formula, space group, case, functional, remark, result
In2Se (indium(I) selenide), P6_3/mmc, -, LDA, doubtful, "near-Fermi-level density of states (DOS, window half-width ≈ 0.4 eV) 0.285 states/eV per atom"
Rh9BiP5, P1, middle pair, HISS, -, "near-Fermi-level density of states (DOS, window half-width ≈ 0.4 eV) 0.227 states/eV per atom"
BaPt2Ga2, P4/nmm, -, HISS, -, "near-Fermi-level density of states (DOS, window half-width ≈ 0.4 eV) 0.418 states/eV per atom"
Nb2CP MAX phase, -, -, PBEsol, -, "near-Fermi-level density of states (DOS, window half-width ≈ 0.4 eV) 0.330 states/eV per atom"
U3Si2C2, I4/mmm, "neutral H(i), 35-atom cell", PBEsol, -, "near-Fermi-level density of states (DOS, window half-width ≈ 0.4 eV) 1.473 states/eV per atom; near-EF spin polarization 43.25 %; M_tot per cell 20.12 μ_B; largest local magnetic moment (spin contribution) 1.234 μ_B"
HfCoSi, Pnma, "W(Hf), 25% W", r2SCAN+rVV10, -, "near-Fermi-level density of states (DOS, window half-width ≈ 0.4 eV) 0.546 states/eV per atom"
Sc3NiAl5, P31m, "neutral Sc(Al) (6-fold site), 27-atom cell", AM05, -, "near-Fermi-level density of states (DOS, window half-width ≈ 0.4 eV) 0.488 states/eV per atom"
Y2NiN2, I4/mmm, "Co(Ni), 1 in 5", r²SCAN, -, "near-Fermi-level density of states (DOS, window half-width ≈ 0.4 eV) 0.239 states/eV per atom; near-EF spin polarization -24.95 %; M_tot per cell 1.393 μ_B; largest local magnetic moment (spin contribution) 1.659 μ_B"
Nb5Pt4Cu, P4/mmm, -, r2SCAN+SOC, -, "near-Fermi-level density of states (DOS, window half-width ≈ 0.4 eV) 0.688 states/eV per atom"
Co2FeSi, Fm-3m, "Ru substituting for Co, 1 in 16", r²SCAN, -, "near-Fermi-level density of states (DOS, window half-width ≈ 0.4 eV) 0.331 states/eV per atom; near-EF spin polarization -14.63 %; largest local magnetic moment (spin contribution) 3.107 μ_B"
Sc2CoAl8, P4/mmm, "neutral C(i), 33-atom cell", AM05, -, "near-Fermi-level density of states (DOS, window half-width ≈ 0.4 eV) 0.320 states/eV per atom"
Hf3TiSe8, P2/m, "As substituting for Se (site 3 of 4), 4.17% As", rVV10, -, "near-Fermi-level density of states (DOS, window half-width ≈ 0.4 eV) 0.219 states/eV per atom"
Cr3Si-type Nb3Pt, -, -, LDA, -, "near-Fermi-level density of states (DOS, window half-width ≈ 0.4 eV) 1.118 states/eV per atom"
NiAs-type PtSn, -, "Y(Pt), 1 in 16", HISS, -, "near-Fermi-level density of states (DOS, window half-width ≈ 0.4 eV) 0.320 states/eV per atom"
TaMo3S7Se, P3m1, "neutral V(Se), 48-atom cell", GFN1-xTB (tight binding), doubtful: it relaxed to a cell whose proportions differ from the given one's by over 8%, "near-Fermi-level density of states (DOS, window half-width ≈ 0.4 eV) 0.234 states/eV per atom"
V6CoPd, Pm-3, "neutral Pd vacancy, 32-atom cell", LDA, -, "near-Fermi-level density of states (DOS, window half-width ≈ 0.4 eV) 1.282 states/eV per atom"